First-principles data

We ran r2SCAN with HSE06 band edges on antimony replacing germanium in GeMgO₆Te (P3̄1c, No. 163) (remark: further charges may be stable) and found that its number of unpaired electrons per defect of charge +1 is 0.00 and its number of unpaired electrons per defect of charge 0 is 1.
We ran r2SCAN with HSE06 band edges on antimony replacing germanium in Ag₂BeGeS₄ (I4̄, No. 82) and found that its number of unpaired electrons per defect of charge +1 is 0.00, its number of unpaired electrons per defect of charge 0 is 1 and its number of unpaired electrons per defect of charge -1 is 0.00.
When a missing tantalum atom in AlO₄Ta (I4₁md, No. 109) is calculated with r2SCAN with HSE06 band edges (remark: further charges may be stable), the number of unpaired electrons per defect of charge +1 is 0.00, the number of unpaired electrons per defect of charge 0 is 1, the number of unpaired electrons per defect of charge -1 is 0.00, the number of unpaired electrons per defect of charge -2 is 1, the number of unpaired electrons per defect of charge -3 is 2 and the number of unpaired electrons per defect of charge -4 is 1.
We ran r2SCAN with HSE06 band edges on Sn on In's site in In3PO4 (P63) and found that its number of unpaired electrons per defect of charge +1 is 0.00, its number of unpaired electrons per defect of charge 0 is 1 and its number of unpaired electrons per defect of charge -1 is 0.00.
When Eu on Sr's site in BaSrMgSi2O7 (P21) is calculated with r2SCAN with HSE06 band edges, the number of unpaired electrons per defect of charge +1 is 6 and the number of unpaired electrons per defect of charge 0 is 7.
We ran r2SCAN+rVV10 with HSE06 band edges on the zinc self-interstitial in BeTe₄Zn₃ (P4̄3m, No. 215) (remark: further charges may be stable) and found that its number of unpaired electrons per defect of charge +2 is 0.00, its number of unpaired electrons per defect of charge +1 is 1, its number of unpaired electrons per defect of charge 0 is 0.00 and its number of unpaired electrons per defect of charge -2 is 0.00.
We ran r2SCAN+rVV10 with HSE06 band edges on a missing zinc atom in ordered Cd₀.₅Zn₀.₅Te (I4̄2d, No. 122) and found that its number of unpaired electrons per defect of charge 0 is 0.00, its number of unpaired electrons per defect of charge -1 is 1 and its number of unpaired electrons per defect of charge -2 is 0.00.
When lithium replacing zinc in LiNbO3-type O₃TiZn is calculated with r2SCAN with HSE06 band edges, the number of unpaired electrons per defect of charge +2 is 1, the number of unpaired electrons per defect of charge +1 is 0.00 and the number of unpaired electrons per defect of charge -1 is 0.00.
We ran r2SCAN with HSE06 band edges on carbon replacing oxygen in B4 OZn and found that its number of unpaired electrons per defect of charge +4 is 0.00, its number of unpaired electrons per defect of charge +3 is 1, its number of unpaired electrons per defect of charge +2 is 0.00, its number of unpaired electrons per defect of charge +1 is 3, its number of unpaired electrons per defect of charge 0 is 2 and its number of unpaired electrons per defect of charge -1 is 1.
We ran r2SCAN with HSE06 band edges on carbon replacing nitrogen in N₃Sr₂Ta (Cmc2₁, No. 36) (4a position with (x, y, z) = (0, 0.39, 0.13)) and found that its number of unpaired electrons per defect of charge +1 is 0.00, its number of unpaired electrons per defect of charge 0 is 1 and its number of unpaired electrons per defect of charge -1 is 0.00.
When a missing antimony atom in P₆Sb₄Se₁₈ (P2₁/c, No. 14) (Wyckoff position 4e at (0.39, 0.21, 0.64)) is calculated with r2SCAN+rVV10 with HSE06 band edges (remark: further charges may be stable), the number of unpaired electrons per defect of charge +2 is 1, the number of unpaired electrons per defect of charge +1 is 0.00, the number of unpaired electrons per defect of charge -1 is 0.00 and the number of unpaired electrons per defect of charge -3 is 0.00.
When arsenic replacing selenium in antifluorite Na₂Se is calculated with r2SCAN+rVV10 with HSE06 band edges, the number of unpaired electrons per defect of charge +1 is 2, the number of unpaired electrons per defect of charge 0 is 1 and the number of unpaired electrons per defect of charge -1 is 0.00.
We ran r2SCAN with HSE06 band edges on the zirconium self-interstitial in orthorhombic O₁₂P₂WZr₂ (remark: further charges may be stable) and found that its number of unpaired electrons per defect of charge +4 is 0.00, its number of unpaired electrons per defect of charge +3 is 1 and its number of unpaired electrons per defect of charge +2 is 2.
When a missing arsenic atom in As₂BaSr₂ (P3̄m1, No. 164) is calculated with r2SCAN+rVV10 with HSE06 band edges (remark: further charges may be stable), the number of unpaired electrons per defect of charge +2 is 1 and the number of unpaired electrons per defect of charge +1 is 0.00.
When zinc replacing tin in rutile O₂Sn is calculated with r2SCAN with HSE06 band edges, the number of unpaired electrons per defect of charge +1 is 1, the number of unpaired electrons per defect of charge 0 is 0.00, the number of unpaired electrons per defect of charge -1 is 1 and the number of unpaired electrons per defect of charge -2 is 0.00.
We ran r2SCAN with HSE06 band edges on oxygen replacing nitrogen in CaMg₃N₄Si (I4₁/a, No. 88) (16f site at (0.09, 0.42, 0.18)) and found that its number of unpaired electrons per defect of charge +1 is 0.00, its number of unpaired electrons per defect of charge 0 is 1 and its number of unpaired electrons per defect of charge -1 is 0.00.
When a missing oxygen atom in BaO₆Sb₂ (P3̄1m, No. 162) is calculated with r2SCAN with HSE06 band edges, the number of unpaired electrons per defect of charge +2 is 0.00, the number of unpaired electrons per defect of charge +1 is 1, the number of unpaired electrons per defect of charge 0 is 0.00, the number of unpaired electrons per defect of charge -1 is 1 and the number of unpaired electrons per defect of charge -2 is 0.00.
When C on N's site in Hf3O3N2 (Cm) (site 2a at 0.56 0 0.36) is calculated with r2SCAN with HSE06 band edges (remark: further charges may be stable), the number of unpaired electrons per defect of charge +3 is 0.00, the number of unpaired electrons per defect of charge 0 is 1 and the number of unpaired electrons per defect of charge -1 is 0.00.
We ran r2SCAN with HSE06 band edges on nitrogen replacing selenium in AlCuSSe (I2₁2₁2₁, No. 24) (remark: further charges may be stable) and found that its number of unpaired electrons per defect of charge 0 is 1 and its number of unpaired electrons per defect of charge -1 is 0.00.
We ran r2SCAN with HSE06 band edges on antisite tin on the magnesium sublattice in stannite-type Cu₂MgS₄Sn (remark: further charges may be stable) and found that its number of unpaired electrons per defect of charge +2 is 0.00, its number of unpaired electrons per defect of charge +1 is 1 and its number of unpaired electrons per defect of charge 0 is 0.00.
We ran r2SCAN+rVV10 with HSE06 band edges on hydrogen at an interstitial site in 2H-MoSe₂ and found that its number of unpaired electrons per defect of charge +1 is 0.00, its number of unpaired electrons per defect of charge 0 is 1 and its number of unpaired electrons per defect of charge -1 is 0.00.
We ran r2SCAN with HSE06 band edges on K on Ba's site in BaY4Si5O17 (P21/m) (remark: further charges may be stable) and found that its number of unpaired electrons per defect of charge 0 is 1 and its number of unpaired electrons per defect of charge -1 is 0.00.
We ran r2SCAN with HSE06 band edges on a missing oxygen atom in Ca₄O₉Ta₂ (P2₁/c, No. 14) (Wyckoff position 4e at (0.2, 0.7, 0.63)) and found that its number of unpaired electrons per defect of charge +2 is 0.00, its number of unpaired electrons per defect of charge +1 is 1, its number of unpaired electrons per defect of charge 0 is 0.00 and its number of unpaired electrons per defect of charge -1 is 1.
We ran r2SCAN+rVV10 with HSE06 band edges on arsenic replacing selenium in gamma-InSe (3a position with (x, y, z) = (0, 0, 0.28)) and found that its number of unpaired electrons per defect of charge 0 is 1 and its number of unpaired electrons per defect of charge -1 is 0.00.
When carbon replacing oxygen in Ba₂O₄Ti (P2₁/c, No. 14) (Wyckoff position 4e at (0.14, 0.68, 0.64)) is calculated with r2SCAN with HSE06 band edges (remark: further charges may be stable), the number of unpaired electrons per defect of charge +4 is 0.00, the number of unpaired electrons per defect of charge +1 is 1, the number of unpaired electrons per defect of charge 0 is 2, the number of unpaired electrons per defect of charge -1 is 1 and the number of unpaired electrons per defect of charge -2 is 0.00.
We ran r2SCAN+rVV10 with HSE06 band edges on Br on Te's site in Cs2Te2 (Pbam) and found that its number of unpaired electrons per defect of charge +1 is 0.00, its number of unpaired electrons per defect of charge 0 is 1 and its number of unpaired electrons per defect of charge -1 is 0.00.
When the tellurium self-interstitial in ordered Mg₀.₂Cd₀.₈Te (R3m, No. 160) is calculated with r2SCAN+rVV10 with HSE06 band edges, the number of unpaired electrons per defect of charge +2 is 0.00, the number of unpaired electrons per defect of charge +1 is 1 and the number of unpaired electrons per defect of charge 0 is 0.00.
When selenium replacing antimony in Al₂Ca₅Sb₆ (Pbam, No. 55) (4h site at (0.16, 0.09, 0.5)) is calculated with r2SCAN+rVV10 with HSE06 band edges (remark: further charges may be stable), the number of unpaired electrons per defect of charge +1 is 0.00 and the number of unpaired electrons per defect of charge 0 is 1.
When chromium replacing indium in ordered In₀.₅Al₀.₅P (P4̄m2, No. 115) is calculated with r2SCAN with HSE06 band edges, the number of unpaired electrons per defect of charge +1 is 2, the number of unpaired electrons per defect of charge 0 is 3, the number of unpaired electrons per defect of charge -1 is 4 and the number of unpaired electrons per defect of charge -2 is 5.
We ran r2SCAN with HSE06 band edges on manganese replacing calcium in ordered CaSe₀.₂S₀.₈ (C2/m, No. 12) (Wyckoff 4i, at 0.4 0 0.6 in direct coordinates) and found that its number of unpaired electrons per defect of charge +2 is 3, its number of unpaired electrons per defect of charge +1 is 4 and its number of unpaired electrons per defect of charge 0 is 5.
When N on Si's site in BaSiN2 (Cmce) is calculated with r2SCAN with HSE06 band edges, the number of unpaired electrons per defect of charge +1 is 0.00, the number of unpaired electrons per defect of charge 0 is 1 and the number of unpaired electrons per defect of charge -1 is 0.00.
When fluorine replacing oxygen in antipolar orthorhombic O₂Zr (Wyckoff site 8c, atomic coordinates 0.13, 0.71, 0.37) is calculated with r2SCAN with HSE06 band edges (remark: further charges may be stable), the number of unpaired electrons per defect of charge +1 is 0.00 and the number of unpaired electrons per defect of charge 0 is 1.